Calculated properties

a-Nd₀.₆Hf₀.₄O₁.₇ in contact with GaN; r²SCAN with hybrid band edges (remark: a learned potential made the glass; 4f levels left out); VBO (hole barrier) 0.808 eV
a-HfO₂/largely disordered AuSc interface, interfacial oxygen 4.5 nm⁻²; r²SCAN with HSE06 band edges (remark: a learned potential made the glass; doubtful); p-type Schottky barrier height 4.63 eV
single-layer Bi₂Se₃ on an Os(10-10) electrode; r²SCAN+rVV10 with HSE06 band edges (remark: the sheet didn't stay whole; this method failed a lab check: a barrier's change between two contacts, against spectra); p-type Schottky barrier height 1.299 eV
a-ZrO₂/crystalline Ir interface; r²SCAN with HSE06 band edges (remark: a learned potential made the glass; doubtful); p-type Schottky barrier height 3.021 eV
a-HfO₂/crystalline TaTiC₂ interface; r²SCAN with HSE06 band edges (remark: a learned potential made the glass; doubtful); p-type Schottky barrier height 3.936 eV
a-Nd₀.₆Sc₀.₄O₁.₅ in contact with GaN; r²SCAN with hybrid band edges (remark: a learned potential made the glass; 4f levels left out); VBO (hole barrier) 0.577 eV
a-ZrO₂/crystalline Zr₃Nb interface, interfacial oxygen 7 nm⁻²; r²SCAN with HSE06 band edges (remark: a learned potential made the glass; doubtful); p-type Schottky barrier height 4.307 eV
amorphous Hf0.9Zn0.1O1.38N0.35 on GaN; r²SCAN with hybrid band edges (remark: a learned potential made the glass); VBO (hole barrier) 0.124 eV
crystalline Nb3Cd on amorphous ZrO2 with 4.5 O/nm² between them; r²SCAN with HSE06 band edges (remark: a learned potential made the glass; doubtful); p-type Schottky barrier height 4.105 eV
a-HfO₂/largely disordered CdCu interface; r²SCAN with HSE06 band edges (remark: a learned potential made the glass; doubtful); p-type Schottky barrier height 3.949 eV
a-Nb₀.₆Hf₀.₄O₁.₄N₀.₆ in contact with GaN; r²SCAN with hybrid band edges (remark: a learned potential made the glass); VBO (hole barrier) -0.071 eV
a-ZrO₂/largely disordered AgPb interface; r²SCAN with HSE06 band edges (remark: a learned potential made the glass; doubtful); p-type Schottky barrier height 3.71 eV
a-Al₂O₃/Os₃W interface; r²SCAN with HSE06 band edges (remark: a learned potential made the glass; doubtful); p-type Schottky barrier height 3.919 eV
a-Al₂O₃/crystalline Zr₃HfC₄ interface, interfacial oxygen 7 nm⁻²; r²SCAN with HSE06 band edges (remark: a learned potential made the glass; doubtful); p-type Schottky barrier height 4.363 eV
a-Ga₀.₆Si₀.₄O₁.₄₆N₀.₁₆ in contact with 4H-SiC; r²SCAN with hybrid band edges (remark: a learned potential made the glass); VBO (hole barrier) 2.22 eV
a-Y₀.₇Al₀.₃O₁.₂₉N₀.₁₄ in contact with 4H-SiC; r²SCAN with hybrid band edges (remark: a learned potential made the glass); VBO (hole barrier) 1.531 eV
a-Hf₀.₇Nd₀.₃O₁.₃₅N₀.₃₄ in contact with 4H-SiC; r²SCAN with hybrid band edges (remark: a learned potential made the glass; 4f levels left out); VBO (hole barrier) 1.303 eV
a-ZrO₂/crystalline Hf₃WN₄ interface, interfacial oxygen 7 nm⁻²; r²SCAN with HSE06 band edges (remark: a learned potential made the glass; doubtful); p-type Schottky barrier height 3.685 eV
a-Ge₀.₇Sm₀.₃O₁.₈₅ in contact with GaN; r²SCAN with hybrid band edges (remark: a learned potential made the glass; 4f levels left out); VBO (hole barrier) 1.381 eV
a-SiO₂/AlIr interface; r²SCAN with HSE06 band edges (remark: a learned potential made the glass; doubtful); p-type Schottky barrier height 5.089 eV
a-Al₂O₃/crystalline MoTiC₂ interface; r²SCAN with HSE06 band edges (remark: a learned potential made the glass; doubtful); p-type Schottky barrier height 3.909 eV
a-ZrO₂/crystalline TaN interface, interfacial oxygen 7 nm⁻²; r²SCAN with HSE06 band edges (remark: a learned potential made the glass; doubtful); p-type Schottky barrier height 2.852 eV
a-HfO₂/largely disordered RuZr interface, interfacial oxygen 2 nm⁻²; r²SCAN with HSE06 band edges (remark: a learned potential made the glass; doubtful); p-type Schottky barrier height 4.22 eV
a-HfO₂/Ta₃Ir interface; r²SCAN with HSE06 band edges (remark: a learned potential made the glass; doubtful); p-type Schottky barrier height 4.104 eV